Relaxed structures from a DFT study of the ligand transfer Cl* + HCOOH → HCOO* + HCl, which hands HCOO to a top Ni atom (originally bonded to 5 Cl) on NiCl2(10-14)

They can include metastable forms and reference structures, such as a clean host or a free molecule. Learned potentials proposed many of the starting structures, and made any amorphous part.

A slab (CCl48H2Ni24O2, net moment 48 μB), relaxed in r2SCAN+rVV10 with the first 18 atoms held:
77
Lattice="12.4831 0 0 -4.6805 11.5724 0 0 0 25" pbc="T T F"
Cl 9.55 1.821 6
Cl 6.689 3.749 6
Cl 3.828 5.678 6
Cl 0.968 7.607 6
Cl -1.893 9.536 6
Cl 7.73 11.464 6
Cl 4.924 1.132 6.312
Cl 2.064 3.06 6.312
Cl -0.797 4.989 6.312
Cl 8.825 6.918 6.312
Cl 5.965 8.847 6.312
Cl 3.104 10.775 6.312
Ni 7.295 1.563 6.384
Ni 4.435 3.492 6.384
Ni 1.574 5.42 6.384
Ni -1.287 7.349 6.384
Ni 8.336 9.278 6.384
Ni 5.475 11.207 6.384
Ni 4.861 1.041 8.718
Cl 7.222 1.455 8.7
Ni 2.003 2.97 8.722
Cl 4.361 3.382 8.701
Ni -0.857 4.897 8.717
Cl 1.5 5.311 8.701
Ni 8.767 6.833 8.719
Cl -1.359 7.242 8.7
Ni 5.909 8.763 8.722
Cl 8.265 9.174 8.703
Ni 3.048 10.689 8.719
Cl 5.407 11.102 8.703
Cl 2.508 0.642 8.765
Cl -0.344 2.564 8.765
Cl 9.275 4.504 8.752
Cl 6.416 6.434 8.755
Cl 3.559 8.36 8.755
Cl 0.697 10.285 8.752
Cl 4.829 0.976 11.103
Cl 1.966 2.914 11.114
Ni 9.229 4.44 11.141
Cl -0.904 4.841 11.101
Ni 6.372 6.37 11.144
Cl 8.721 6.765 11.11
Ni 3.516 8.295 11.143
Cl 5.863 8.694 11.114
Ni 0.656 10.221 11.141
Cl 3.004 10.62 11.11
Ni 2.467 0.581 11.158
Cl 9.731 2.106 11.167
Ni -0.386 2.505 11.156
Cl 6.866 4.029 11.165
Cl 4.012 5.953 11.17
Cl 1.158 7.877 11.165
Cl -1.698 9.813 11.167
Cl 0.122 0.183 11.282
Ni 9.642 2 13.478
Ni 6.793 3.922 13.48
Ni 3.946 5.853 13.485
Ni 1.088 7.77 13.481
Ni -1.764 9.691 13.478
Cl 2.508 0.513 13.554
Cl -0.464 2.521 13.553
Cl 9.153 4.358 13.557
Cl 6.309 6.279 13.558
Cl 3.454 8.203 13.558
Cl 0.607 10.12 13.556
Ni 0.09 0.131 13.721
Cl 7.385 1.737 13.861
Cl 4.536 3.664 13.889
Cl 1.695 5.58 13.887
Cl -1.158 7.5 13.864
Cl 8.491 9.442 13.864
Cl 5.57 11.417 13.871
H 1.476 2.3 15.184
O 0.233 0.325 15.758
O 1.448 2.2 16.155
C 0.772 1.131 16.497
H 0.73 1.018 17.584

A slab (CCl48H2Ni24O2, net moment 48 μB), relaxed in r2SCAN+rVV10 with the first 18 atoms held:
77
Lattice="12.4831 0 0 -4.6805 11.5724 0 0 0 25" pbc="T T F"
Cl 9.55 1.821 6
Cl 6.689 3.749 6
Cl 3.828 5.678 6
Cl 0.968 7.607 6
Cl -1.893 9.536 6
Cl 7.73 11.464 6
Cl 4.924 1.132 6.312
Cl 2.064 3.06 6.312
Cl -0.797 4.989 6.312
Cl 8.825 6.918 6.312
Cl 5.965 8.847 6.312
Cl 3.104 10.775 6.312
Ni 7.295 1.563 6.384
Ni 4.435 3.492 6.384
Ni 1.574 5.42 6.384
Ni -1.287 7.349 6.384
Ni 8.336 9.278 6.384
Ni 5.475 11.207 6.384
Ni 4.861 1.041 8.717
Cl 7.222 1.455 8.7
Ni 2.003 2.97 8.723
Cl 4.362 3.382 8.701
Ni -0.857 4.897 8.717
Cl 1.5 5.312 8.701
Ni 8.767 6.834 8.719
Cl -1.359 7.242 8.7
Ni 5.909 8.764 8.722
Cl 8.266 9.175 8.703
Ni 3.048 10.69 8.719
Cl 5.407 11.103 8.703
Cl 2.508 0.641 8.765
Cl -0.345 2.565 8.765
Cl 9.273 4.504 8.753
Cl 6.416 6.434 8.758
Cl 3.559 8.36 8.758
Cl 0.698 10.285 8.753
Cl 4.83 0.977 11.101
Cl 1.966 2.915 11.113
Ni 9.231 4.442 11.141
Cl -0.905 4.844 11.101
Ni 6.374 6.373 11.145
Cl 8.722 6.768 11.11
Ni 3.518 8.298 11.145
Cl 5.865 8.697 11.114
Ni 0.658 10.223 11.142
Cl 3.005 10.623 11.11
Ni 2.467 0.58 11.157
Cl 9.727 2.108 11.168
Ni -0.388 2.504 11.157
Cl 6.866 4.031 11.172
Cl 4.014 5.954 11.179
Cl 1.161 7.877 11.173
Cl -1.693 9.809 11.17
Cl 0.123 0.18 11.283
Cl 2.514 0.514 13.547
Ni 9.657 2.005 13.481
Cl -0.467 2.522 13.545
Ni 6.804 3.933 13.49
Ni 3.954 5.864 13.493
Ni 1.095 7.782 13.491
Ni -1.759 9.702 13.483
Cl 9.159 4.368 13.557
Cl 6.317 6.29 13.561
Cl 3.462 8.214 13.561
Cl 0.616 10.129 13.558
Ni 0.093 0.139 13.72
Cl 7.395 1.75 13.876
Cl 4.548 3.676 13.917
Cl 1.703 5.595 13.917
Cl -1.15 7.51 13.88
Cl 8.5 9.456 13.891
Cl 5.576 11.42 13.89
H 1.425 2.087 15.614
O 0.271 0.416 15.761
C 0.895 1.346 16.226
O 0.964 1.51 17.537
H 1.494 2.292 17.738
